Simulation summary

Compound  Symmetry  Theory  Formation energy [eV per atom]
Li2TeCl6  P-31m  r2SCAN+rVV10  -1.3